Computed values

| Formula | Case | Functional | Remark | Shortest Zn–O bond length [Å] | Longest Zn–O bond length [Å] |
|---|---|---|---|---|---|
| hydroxylated wurtzite ZnO(0001) (5.6 bridging OH/nm²) | surface Zn atom (bonded to 4 O; 1.2 Å below the adsorbate-free surface's top heavy atom; one of 3 alike) beside reacted B2H6 (rearranged), coverage = 0.92/nm2 | r2SCAN+rVV10 | the slab has an unscreened polarization field; other products may be lower | 1.98 | 2.21 |